DFT results

Compound, Symmetry, Case, Method, Remark, Ionisation energy [eV]
ordered Sc0.5In0.5N, Pmc2_1, "(010) face, 6.1 Å film", LDA, -, 5.58
ordered PbS0.5Te0.5, R3m, "(11-20) face, 6.4 Å film", HISS, -, 5.21
KLiO, Cmce, "(001) face, 6.4 Å film", HSE06, -, 4.45
TaGaOCl4, C2, "sheet, 1 layer", TM, -, 6.92
KFeAgF6, C2, "(100) face, 8.8 Å film", HSE06, -, 8.81
RbKCd2As2, P-3m1, "(11-20) face, 11.3 Å film", HSE06, -, 4.22
BeZn3Se4, I-42m, "(100) surface, 13.8 Å film", WC, -, 5.89
InAl2P2As, Cm, "(010) face, 4.0 Å film", HSEsol, -, 6.25
ordered AuBr0.5I0.5, -, "Cl(I) center in a sheet, 1 in 9", HSE06, doubtful, 5.55
potassium tantalum oxide (KTaO3), C2/c, "(010) face, 10.6 Å film", r2SCAN, -, 6.31
ZnInNO, Pca2_1, "(100) face, 14.7 Å film", r2SCAN, -, 5.51
ordered K0.4Li0.6Br, C2/m, "(010) face, 4.2 Å film", r2SCAN+D4, -, 6.89